DFT results

O-site F dopant in amorphous InGaZnO (In/Ga/Zn = 2/2/1), at an O site originally bonded to In at 2.12 Å, Zn at 2.13 Å, In at 2.19 Å, In at 2.25 Å by HSE06 (remark: a learned potential made the glass; not checked against measurements; one site in one model; includes a lasting rearrangement of the glass) -> (+1/-1) thermodynamic transition level below the conduction band edge -0.94 eV
alpha-quartz SiO2 (P3221), As atom occupying a Si lattice site neighboring H in an interstitial position (As_{Si}–H_{i}), net spin 1 μB at charge -1 and 0 μB at charge -2, in a metastable form at charge -1 by HSE06 (remark: one charge is never the lowest (negative U); the pair isn't bound at some charges; such values missed their lab check) -> Franck–Condon shift dFC in charge state -1, from the geometry of charge state -2 1.86 eV, dimensionless Huang–Rhys coupling constant S for the defect relaxing in charge state -1 from its charge -2 geometry 51, energy of the effective phonon mode at charge -1, 1D configuration coordinate for the -1/-2 transition 32 meV, Franck–Condon shift dFC in charge state -2, from the geometry of charge state -1 1.91 eV, dimensionless Huang–Rhys coupling constant S for the defect relaxing in charge state -2 from its charge -1 geometry 71, energy of the effective phonon mode at charge -2, 1D configuration coordinate for the -1/-2 transition 23 meV
the product complex of the gas-phase ligand exchange AlH(CH3)2 + SiH2Cl2 → AlH2(CH3) + SiHCl2CH3, singlet by ωB97M-V//ωB97X-D3(BJ) (remark: not checked against measurements) -> enthalpy relative to the separated reactants at 298 K -49.5 kJ mol⁻¹
cubic Ir (Fm-3m), brittle cleavage parallel to the (100) crystallographic plane, cut between atomic planes 1.92 Å apart by r2SCAN -> cohesive stress at a rigid separation of 0.15 Å 27.9 GPa, cohesive stress at a rigid separation of 0.3 Å 42.2 GPa, cohesive stress at a rigid separation of 0.45 Å 47.9 GPa, cohesive stress at a rigid separation of 0.52 Å 48.5 GPa, cohesive stress at a rigid separation of 0.6 Å 47.9 GPa, cohesive stress at a rigid separation of 0.8 Å 42.8 GPa
monoclinic HfO2 (P21/c), Co on Hf's site, net spin 4 μB at charge -1 and 3 μB at charge -2 by r2SCAN (remark: such energies were too low in their lab check) -> Eem^vert (e⁻ capture, initial q = -1) 1.94 eV, vertical photoionisation energy for electron release from charge state -2 3.59 eV
gas-phase reaction e + PClBr2 → PBr2 + Cl⁺ + 2e by r2SCAN-D4//ωB97X-D3(BJ) (remark: not checked against measurements) -> thermochemical threshold at 0 K 16.20 eV
CH3C(O)NCH(a) → CH3C(O)NC(a) + H(a) on the Ru(0001) facet by harmonic transition-state theory on RPBE//rev-vdW-DF2 -> base-10 logarithm of the forward reaction rate constant in s⁻¹ at 200 °C 10.8, base-10 logarithm of the forward reaction rate constant in s⁻¹ at 300 °C 11.4, base-10 logarithm of the forward reaction rate constant in s⁻¹ at 400 °C 11.7, log10 of the reverse rate coefficient in s⁻¹ per surface site at 300 °C, for unit coverages of the reacting species 6.1
gaseous SiCl3(NiPr2), name: trichloro(diisopropylamino)silane by binary-encounter-Bethe (BEB) theory on Hartree-Fock orbitals with an ωB97M-V threshold (remark: not checked against measurements) -> Maxwellian electron-impact ionization rate coefficient at Te = 2 eV 4.5e-16 m³/s, Maxwellian electron-impact ionization rate coefficient at Te = 3 eV 4.1e-15 m³/s, Maxwellian electron-impact ionization rate coefficient at Te = 5 eV 3.1e-14 m³/s, Maxwellian electron-impact ionization rate coefficient at Te = 10 eV 1.8e-13 m³/s